Relaxed structures from a DFT study of Sn on Si's site at the C core of the 90° Shockley partial in SiC (F-43m)

They can include metastable forms and reference structures, such as a clean host or a free molecule. Learned potentials proposed many of the starting structures, and made any amorphous part.

The defect in the dipole's cell (C288Si287Sn, charge +2), relaxed in r2SCAN:
576
Lattice="15.0888 -15.1411 0.0158 16.9147 15.1411 -0.0209 0 0 12.3218" pbc="T T T"
C 8.445 -7.87 0.012
Si 15.608 -7.253 0.005
C 15.64 -5.363 0.006
C 20.927 -5.384 0.01
Si 22.702 -4.788 0.026
Si 6.601 -4.702 0.008
Si 17.427 -4.737 0.005
C 22.756 -2.904 0.03
C 27.849 -2.919 0.001
C 6.527 -2.804 0.004
C 12.184 -2.821 0.003
C 17.525 -2.848 0.002
Si 2.88 -2.201 0.006
Si 14.025 -2.201 0.004
C 2.636 -0.309 0.019
C 14.274 -0.315 0.006
Si 6.044 0.375 0.025
C 16.273 2.21 0
C 27.283 2.169 -0.007
C 11.061 2.342 -0.005
Si 18.082 2.842 -0.002
Si 23.56 2.799 0.042
Si 12.826 2.904 0.001
C 18.154 4.732 0.002
C 23.55 4.713 0.012
C 12.865 4.763 0.007
Si 25.36 5.347 -0.004
Si 14.632 5.38 0.004
Si 19.953 5.353 0.005
C 9.341 7.243 0.001
C 14.637 7.255 0.006
C 19.968 7.253 0.001
Si 11.106 7.857 0.023
Si 16.403 7.888 -0.001
Si 21.755 7.889 0.003
C 16.367 9.775 -0.006
C 21.732 9.793 -0.007
Si 12.83 10.355 0.003
Si 18.13 10.407 -0.01
Si 10.93 0.507 0.112
C 11.081 9.718 0.052
Si 24.54 -2.34 0.155
C 25.16 -0.556 0.472
Si 8.784 0.518 1.197
C 26.64 -0.507 1.278
C 13.06 -12.933 1.538
Si 14.818 -12.292 1.544
C 14.742 -10.405 1.545
C 20.033 -10.367 1.532
Si 11.146 -9.783 1.546
Si 16.505 -9.769 1.545
C 11.138 -7.871 1.545
C 16.489 -7.886 1.545
C 21.777 -7.883 1.542
Si 18.258 -7.254 1.545
Si 12.934 -7.248 1.546
C 18.282 -5.378 1.546
C 7.55 -5.295 1.545
C 12.965 -5.347 1.547
Si 20.054 -4.767 1.549
Si 9.365 -4.668 1.511
Si 14.769 -4.731 1.547
C 20.12 -2.894 1.544
C 14.868 -2.837 1.549
C 9.403 -2.731 1.458
Si 11.322 -2.163 1.528
Si 16.686 -2.208 1.542
C 22.006 -0.447 1.504
C 16.917 -0.321 1.529
Si 18.746 0.306 1.503
Si 30.18 0.315 1.501
C 3.264 2.23 1.53
C 13.64 2.223 1.542
C 18.96 2.195 1.531
C 8.447 2.32 1.473
Si 20.802 2.801 1.536
Si 26.308 2.789 1.539
Si 4.98 2.912 1.513
Si 15.427 2.854 1.542
Si 10.203 2.954 1.532
C 15.494 4.737 1.543
C 20.85 4.709 1.542
C 26.269 4.709 1.531
C 10.219 4.794 1.541
Si 6.697 5.407 1.512
Si 11.992 5.385 1.547
Si 17.278 5.368 1.541
C 17.292 7.259 1.54
C 22.667 7.261 1.545
Si 13.751 7.874 1.547
Si 19.073 7.889 1.539
C 13.717 9.749 1.547
C 19.043 9.787 1.533
Si 15.465 10.396 1.534
Si 20.821 10.426 1.532
C 15.376 12.282 1.519
Si 17.114 12.928 1.518
C 16.903 14.822 1.51
Si 23.548 -7.29 1.554
Si 7.545 -7.23 1.555
C 23.542 -5.446 1.565
Si 25.289 -4.829 1.633
C 3.828 -2.814 1.552
Si 21.887 -2.306 1.557
Si 26.973 -2.336 1.552
Si 5.609 -2.157 1.565
C 5.337 -0.264 1.606
C 11.713 -0.295 1.587
Si 3.472 0.349 1.557
Si 13.488 0.34 1.556
C 24.448 2.312 1.635
Si 22.655 5.34 1.561
C 11.99 7.242 1.558
C 25.255 -2.98 1.735
Sn 23.966 0.25 1.942
C 9.084 -0.278 2.929
Si 27.404 0.27 2.95
Si 8.588 -2.12 3.032
C 29.284 -0.335 3.002
Si 21.286 0.248 3.044
Si 7.58 2.959 3.022
C 7.581 4.801 3.048
C 15.72 -12.926 3.084
Si 17.463 -12.28 3.088
C 12.056 -10.417 3.084
C 17.396 -10.402 3.085
Si 13.837 -9.78 3.085
Si 19.147 -9.758 3.082
C 8.444 -7.872 3.094
C 13.824 -7.885 3.085
C 19.13 -7.892 3.085
Si 15.606 -7.257 3.085
Si 20.893 -7.277 3.084
Si 10.239 -7.228 3.083
C 15.639 -5.368 3.086
C 20.896 -5.425 3.09
C 10.255 -5.298 3.072
Si 22.662 -4.855 3.098
Si 12.079 -4.706 3.086
Si 17.424 -4.741 3.086
Si 6.651 -4.647 3.091
C 22.65 -3.032 3.102
C 17.516 -2.854 3.085
C 27.854 -2.905 3.1
C 12.155 -2.803 3.095
C 6.648 -2.672 3.089
Si 2.87 -2.203 3.084
Si 14.015 -2.197 3.091
Si 19.305 -2.236 3.085
C 2.637 -0.308 3.083
C 14.272 -0.31 3.106
C 19.499 -0.345 3.076
Si 0.825 0.327 3.065
Si 16.093 0.325 3.084
Si 10.864 0.361 3.102
C 21.671 2.15 3.095
C 11.013 2.241 3.065
C 16.279 2.21 3.079
C 27.251 2.172 3.054
C 5.829 2.345 3.065
Si 18.088 2.84 3.075
Si 29.04 2.824 3.054
Si 12.793 2.863 3.079
C 12.847 4.737 3.085
C 18.159 4.733 3.078
C 23.544 4.721 3.135
Si 25.36 5.345 3.082
Si 9.345 5.405 3.077
Si 14.622 5.366 3.083
Si 19.959 5.356 3.082
C 14.631 7.245 3.085
C 9.34 7.251 3.085
C 19.978 7.264 3.078
Si 11.11 7.848 3.103
Si 16.399 7.883 3.08
Si 21.771 7.905 3.083
C 11.094 9.697 3.13
C 16.363 9.771 3.074
C 21.763 9.831 3.073
Si 12.83 10.357 3.094
Si 18.126 10.404 3.07
C 18.032 12.296 3.06
Si 14.469 12.916 3.051
Si 5.991 0.506 3.184
Si 23.548 2.817 3.187
Si 24.332 -2.382 3.326
C 23.77 -0.616 3.976
Si 8.128 0.523 4.284
C 22.241 -0.523 4.454
C 26.716 -0.385 4.533
C 13.044 -12.937 4.615
Si 14.81 -12.297 4.622
C 14.737 -10.409 4.626
C 20.033 -10.365 4.63
Si 11.151 -9.78 4.625
Si 16.502 -9.772 4.626
C 11.14 -7.871 4.621
C 16.487 -7.889 4.626
C 21.779 -7.883 4.625
Si 18.255 -7.257 4.625
Si 23.548 -7.284 4.642
Si 7.543 -7.232 4.636
Si 12.934 -7.249 4.624
C 12.966 -5.351 4.622
C 18.279 -5.383 4.627
C 23.545 -5.435 4.649
C 7.549 -5.299 4.632
Si 20.051 -4.777 4.629
Si 9.362 -4.671 4.625
Si 14.77 -4.733 4.625
C 20.109 -2.909 4.631
C 3.815 -2.828 4.619
C 14.87 -2.841 4.627
C 9.398 -2.735 4.626
Si 21.873 -2.349 4.629
Si 26.96 -2.28 4.628
Si 5.585 -2.161 4.625
Si 16.684 -2.209 4.626
C 16.907 -0.321 4.628
Si 3.426 0.348 4.633
Si 13.439 0.345 4.646
Si 18.714 0.312 4.617
Si 30.156 0.311 4.56
C 3.26 2.231 4.616
C 13.631 2.222 4.622
C 18.944 2.202 4.619
C 8.438 2.322 4.559
Si 20.78 2.815 4.622
Si 26.343 2.81 4.629
Si 4.98 2.916 4.621
Si 10.197 2.915 4.599
Si 15.425 2.85 4.619
C 15.493 4.735 4.622
C 20.84 4.719 4.627
C 26.281 4.715 4.616
C 10.216 4.77 4.612
Si 6.699 5.405 4.599
Si 11.987 5.375 4.627
Si 17.277 5.365 4.619
C 11.989 7.235 4.639
C 17.291 7.256 4.619
C 22.662 7.27 4.632
Si 13.751 7.868 4.627
Si 19.072 7.884 4.618
C 13.72 9.741 4.627
C 19.041 9.781 4.61
Si 15.465 10.396 4.613
Si 20.817 10.418 4.611
C 15.375 12.286 4.596
Si 17.114 12.93 4.596
C 16.898 14.824 4.576
Si 25.308 -4.844 4.692
Si 11.29 -2.163 4.652
C 5.203 -0.286 4.673
C 11.568 -0.274 4.691
C 24.561 2.147 4.737
Si 22.643 5.355 4.653
C 25.293 -3.005 4.758
Si 24.984 0.258 5.019
C 7.826 -0.288 5.999
Si 8.322 -2.155 6.106
C 19.604 -0.342 6.116
C 29.368 -0.34 6.113
Si 21.478 0.25 6.068
Si 27.57 0.258 6.07
C 21.683 2.151 6.142
C 5.875 2.258 6.146
Si 29.046 2.829 6.147
Si 7.584 2.945 6.11
C 7.58 4.79 6.133
C 18.038 12.3 6.14
Si 14.476 12.906 6.137
C 15.716 -12.926 6.163
Si 17.459 -12.278 6.168
C 12.055 -10.415 6.166
C 17.398 -10.397 6.166
Si 13.836 -9.778 6.167
Si 19.148 -9.74 6.163
C 8.442 -7.881 6.174
C 13.822 -7.883 6.166
C 19.138 -7.871 6.165
Si 15.606 -7.255 6.167
Si 20.907 -7.253 6.166
Si 10.239 -7.245 6.163
C 15.639 -5.365 6.168
C 20.927 -5.384 6.171
C 10.268 -5.328 6.153
Si 22.702 -4.789 6.188
Si 6.6 -4.702 6.17
Si 12.086 -4.72 6.164
Si 17.426 -4.737 6.167
C 22.753 -2.905 6.19
C 27.851 -2.918 6.165
C 6.527 -2.804 6.165
C 12.182 -2.823 6.165
C 17.523 -2.848 6.167
Si 2.881 -2.201 6.166
Si 14.023 -2.203 6.167
Si 19.321 -2.227 6.162
C 2.637 -0.309 6.178
C 14.271 -0.316 6.17
Si 0.816 0.326 6.151
Si 16.079 0.325 6.16
Si 6.044 0.375 6.186
C 16.272 2.211 6.162
C 27.271 2.155 6.156
C 11.06 2.342 6.156
Si 18.08 2.843 6.158
Si 23.539 2.756 6.224
Si 12.826 2.903 6.161
C 18.152 4.733 6.162
C 23.546 4.685 6.187
C 12.865 4.762 6.167
Si 25.35 5.329 6.161
Si 9.346 5.392 6.152
Si 14.632 5.379 6.164
Si 19.95 5.353 6.165
C 9.342 7.24 6.162
C 14.637 7.254 6.166
C 19.967 7.253 6.162
Si 11.109 7.848 6.185
Si 16.403 7.887 6.159
Si 21.754 7.889 6.167
C 11.088 9.704 6.215
C 16.367 9.775 6.154
C 21.731 9.793 6.156
Si 12.831 10.353 6.166
Si 18.13 10.407 6.15
Si 24.527 -2.322 6.332
Si 10.93 0.506 6.271
C 25.087 -0.495 6.804
Si 8.783 0.517 7.359
C 26.613 -0.494 7.48
C 9.402 -2.734 7.619
C 8.446 2.319 7.634
C 13.06 -12.934 7.697
Si 14.818 -12.292 7.704
C 14.741 -10.405 7.705
C 20.033 -10.367 7.693
Si 11.131 -9.805 7.708
Si 16.506 -9.768 7.706
C 11.129 -7.886 7.706
C 16.492 -7.884 7.706
C 21.778 -7.882 7.703
Si 12.928 -7.256 7.708
Si 23.549 -7.291 7.714
Si 7.543 -7.236 7.717
Si 18.261 -7.25 7.706
C 12.962 -5.352 7.709
C 18.29 -5.37 7.707
C 23.545 -5.447 7.724
C 7.548 -5.299 7.706
Si 20.066 -4.755 7.71
Si 9.363 -4.671 7.672
Si 14.768 -4.732 7.709
C 20.144 -2.872 7.705
C 3.828 -2.813 7.712
C 14.868 -2.838 7.712
Si 21.922 -2.276 7.719
Si 26.973 -2.333 7.716
Si 5.609 -2.156 7.725
Si 11.32 -2.165 7.689
Si 16.687 -2.207 7.706
C 22.165 -0.386 7.657
C 11.71 -0.296 7.748
C 16.918 -0.32 7.693
Si 3.473 0.35 7.717
Si 13.485 0.341 7.717
Si 18.747 0.31 7.668
Si 30.185 0.314 7.657
C 3.265 2.23 7.691
C 13.639 2.223 7.703
C 18.954 2.198 7.693
Si 26.271 2.726 7.705
Si 20.793 2.803 7.698
Si 4.981 2.913 7.674
Si 15.426 2.855 7.703
Si 10.203 2.953 7.693
C 15.493 4.737 7.704
C 20.845 4.708 7.704
C 26.245 4.667 7.694
C 10.219 4.793 7.702
Si 22.653 5.328 7.726
Si 6.697 5.408 7.673
Si 11.993 5.382 7.708
Si 17.276 5.369 7.702
C 11.992 7.238 7.72
C 17.291 7.259 7.701
C 22.666 7.254 7.707
Si 13.752 7.873 7.708
Si 19.071 7.889 7.7
C 13.719 9.747 7.708
C 19.043 9.787 7.694
Si 15.467 10.394 7.694
Si 20.82 10.427 7.693
C 15.379 12.281 7.678
Si 17.116 12.928 7.678
C 16.907 14.821 7.667
Si 25.296 -4.839 7.788
C 5.338 -0.264 7.767
C 24.382 2.109 7.813
C 25.268 -2.996 7.877
Si 23.915 0.231 8.04
C 9.084 -0.279 9.091
Si 27.432 0.268 9.101
C 15.722 -12.925 9.243
Si 17.464 -12.279 9.248
C 12.055 -10.419 9.244
C 17.398 -10.4 9.246
Si 13.836 -9.78 9.245
Si 19.149 -9.755 9.242
C 13.824 -7.885 9.246
C 19.133 -7.888 9.245
Si 15.608 -7.255 9.246
Si 20.896 -7.271 9.244
Si 10.236 -7.234 9.243
C 15.643 -5.365 9.246
C 20.903 -5.418 9.249
C 10.254 -5.303 9.233
Si 12.077 -4.708 9.247
Si 17.43 -4.736 9.247
C 17.528 -2.849 9.245
C 6.647 -2.672 9.25
Si 2.871 -2.202 9.245
Si 19.322 -2.226 9.244
Si 8.588 -2.12 9.193
C 2.639 -0.308 9.243
C 19.537 -0.337 9.222
C 29.305 -0.336 9.158
Si 0.828 0.327 9.224
Si 16.09 0.327 9.244
Si 21.338 0.265 9.189
C 11.013 2.241 9.227
C 16.278 2.212 9.241
C 27.255 2.167 9.213
C 5.829 2.345 9.226
Si 18.086 2.843 9.237
Si 29.04 2.823 9.212
Si 12.793 2.863 9.241
Si 7.58 2.959 9.183
C 12.847 4.736 9.248
C 18.157 4.735 9.24
C 7.581 4.802 9.209
Si 25.353 5.328 9.242
Si 9.345 5.405 9.238
Si 14.622 5.366 9.245
Si 19.957 5.356 9.243
C 14.631 7.244 9.247
C 9.341 7.252 9.246
C 19.977 7.264 9.239
Si 16.399 7.883 9.241
Si 21.77 7.905 9.242
C 16.364 9.77 9.235
C 21.762 9.831 9.233
Si 18.126 10.405 9.231
C 18.033 12.296 9.22
Si 14.474 12.915 9.21
C 8.442 -7.883 9.253
Si 22.67 -4.847 9.256
Si 6.651 -4.648 9.251
C 22.675 -3.022 9.254
C 27.859 -2.908 9.259
C 12.153 -2.804 9.256
Si 14.014 -2.197 9.252
C 14.269 -0.31 9.267
Si 10.863 0.361 9.264
Si 5.991 0.507 9.345
C 21.658 2.155 9.26
Si 23.535 2.76 9.341
C 23.546 4.686 9.285
Si 11.112 7.847 9.264
C 11.097 9.694 9.289
Si 12.833 10.356 9.254
Si 24.359 -2.354 9.426
C 23.847 -0.516 9.888
Si 8.127 0.523 10.445
C 22.302 -0.505 10.577
C 26.772 -0.377 10.673
Si 30.169 0.312 10.718
C 8.438 2.322 10.72
C 16.906 14.824 10.735
C 13.049 -12.935 10.773
Si 14.813 -12.296 10.781
C 14.739 -10.407 10.785
C 20.033 -10.364 10.79
Si 11.154 -9.777 10.785
Si 16.505 -9.77 10.786
C 11.141 -7.869 10.782
C 16.49 -7.886 10.787
C 21.779 -7.88 10.785
Si 18.259 -7.253 10.785
Si 23.549 -7.282 10.801
Si 7.543 -7.232 10.793
Si 12.936 -7.248 10.784
C 18.286 -5.376 10.787
C 23.546 -5.432 10.808
C 7.548 -5.299 10.791
C 12.968 -5.349 10.783
Si 20.06 -4.767 10.788
Si 25.306 -4.833 10.841
Si 9.362 -4.671 10.785
Si 14.772 -4.731 10.785
C 20.132 -2.895 10.787
C 3.815 -2.827 10.78
C 14.873 -2.84 10.785
C 9.398 -2.735 10.786
Si 21.907 -2.332 10.779
Si 26.966 -2.274 10.783
Si 5.585 -2.161 10.785
Si 11.29 -2.163 10.813
Si 16.688 -2.207 10.783
C 5.202 -0.286 10.834
C 16.913 -0.32 10.78
Si 3.425 0.348 10.794
Si 13.438 0.345 10.807
Si 18.723 0.314 10.762
C 3.26 2.232 10.777
C 13.631 2.222 10.784
C 18.946 2.203 10.78
Si 20.781 2.816 10.786
Si 26.351 2.814 10.786
Si 4.98 2.917 10.782
Si 10.197 2.915 10.761
Si 15.425 2.851 10.781
C 15.493 4.735 10.784
C 20.841 4.72 10.788
C 26.285 4.718 10.776
C 10.216 4.771 10.773
Si 6.699 5.407 10.759
Si 11.987 5.377 10.789
Si 17.277 5.366 10.782
Si 22.646 5.353 10.801
C 11.988 7.237 10.802
C 17.291 7.256 10.781
C 22.662 7.268 10.785
Si 13.751 7.868 10.789
Si 19.071 7.885 10.779
C 13.72 9.74 10.788
C 19.04 9.782 10.772
Si 15.466 10.396 10.774
Si 20.817 10.419 10.771
C 15.377 12.286 10.758
Si 17.116 12.93 10.757
C 25.286 -2.989 10.889
C 11.568 -0.273 10.853
C 24.569 2.147 10.889
Si 25.025 0.259 11.069
C 7.825 -0.288 12.159
Si 21.481 0.249 12.216
Si 27.596 0.271 12.215
C 15.715 -12.925 12.324
Si 17.459 -12.278 12.329
C 12.062 -10.407 12.326
C 17.398 -10.397 12.327
Si 13.841 -9.774 12.327
Si 19.148 -9.74 12.324
C 13.825 -7.879 12.327
C 19.138 -7.871 12.326
Si 20.907 -7.253 12.326
Si 10.244 -7.237 12.323
C 10.27 -5.323 12.313
Si 12.088 -4.717 12.324
Si 8.322 -2.154 12.266
Si 19.323 -2.227 12.316
C 19.598 -0.342 12.259
C 29.385 -0.336 12.271
Si 0.815 0.326 12.314
Si 16.084 0.325 12.316
C 21.703 2.153 12.306
C 5.874 2.258 12.307
Si 29.055 2.837 12.305
Si 7.584 2.945 12.271
C 7.58 4.792 12.294
Si 9.346 5.394 12.312
C 18.038 12.3 12.302
Si 14.475 12.908 12.297
